K2LiP2Sc (Ibam, no. 72)
functional: r2SCAN+rVV10
computed band gap: 1.57 eV

Ba3N3Ru (P63/m, no. 176)
functional: HSE06 hybrid DFT
computed band gap: 0.34 eV

Ra2LaPaO6 (C2/m)
functional: HSE06 hybrid DFT
computed band gap: 5.20 eV

B2LaNi8Sr (P6/mmm, no. 191)
functional: r2SCAN meta-GGA
computed band gap: 0.00 eV

La7S (Cmcm, no. 63)
functional: r2SCAN meta-GGA
computed band gap: 0.00 eV

Ru5Si3 (Pbam)
functional: r2SCAN meta-GGA
computed band gap: 0.00 eV

AcMg2H7 (P41212)
functional: r2SCAN meta-GGA
computed band gap: 3.21 eV

Br6Li2Np (P-31m, no. 162)
functional: HSE06 hybrid DFT
computed band gap: 3.00 eV

ZrTeS4 (Pmn21)
functional: HSE06 hybrid DFT
computed band gap: 1.65 eV

ZnTiSb2O6 (Pm)
functional: HSE06 hybrid DFT
computed band gap: 3.92 eV

CuIr2Sn4 (R-3m, no. 166)
functional: r2SCAN meta-GGA
computed band gap: 0.00 eV

Cs3Pu2ScSe6 (C2/m, no. 12)
functional: HSE06 hybrid DFT
computed band gap: 1.98 eV

C9H19AlN2 (Pmmn)
functional: HSE06 hybrid DFT
computed band gap: 3.25 eV

In3LaY12 (P4/mmm, no. 123)
functional: r2SCAN meta-GGA
computed band gap: 0.00 eV

B3InO9Sr3 (R-3, no. 148)
functional: HSE06 hybrid DFT
computed band gap: 5.63 eV

CaO7P2Pd (Imma, no. 74)
functional: GW (G₀W₀@r2SCAN)
computed band gap: 2.83 eV